Ca$_3$ZnO$_4$ (Pm-3m, cubic) was studied in PBEsol (remark: doubtful), where its harmonic average of the effective mass of holes over crystal directions equals 1.056 mₑ.
Within optB88-vdW, GaAl$_2$N$_3$ (P3m1, trigonal) ((0001) plane strained biaxially by +1%) is found to have a harmonic average of the effective mass of holes over crystal directions of 0.753 mₑ.
Within PBEsol+D3(BJ), Mg$_2$InAl$_3$O$_8$ (Cm, monoclinic) ((100) plane strained biaxially by -2.4%, remaining dimensions unchanged) is found to have a harmonic average of the effective mass of holes over crystal directions of 3.687 mₑ.
Within PBEsol, Mg$_2$GeSiN$_4$ (P2$_1$, monoclinic) ((010) plane strained biaxially by +1%, remaining dimensions unchanged) is found to have a harmonic average of the effective mass of holes over crystal directions of 1.557 mₑ and a ⟨σ$_∥$⟩ (tension positive) of 4.040 GPa.
A sheet of SnS2 was studied in WC+SOC, where its harmonic average of the effective mass of holes over crystal directions equals 0.451 mₑ.
Within PBE, Sc$_2$AlN$_3$ (C2/m, monoclinic) is found to have a harmonic average of the effective mass of holes over crystal directions of 0.448 mₑ and an energy difference ΔE with respect to the Immm ordered configuration of -8.169 meV atom⁻¹.
Li2HfWO6 (C2) (-0.8% uniaxial strain along [001]) was studied in PBE (remark: doubtful), where its harmonic average of the effective mass of holes over crystal directions equals 1.696 mₑ.
Within PBE, Ba2Sr2MoRuO8 (#38) (+2% biaxial (001) strain at constant perpendicular cell length) (remark: doubtful: the gap is so narrow that the bands may be inverted) is found to have a harmonic average of the effective mass of holes over crystal directions of 2.103 mₑ.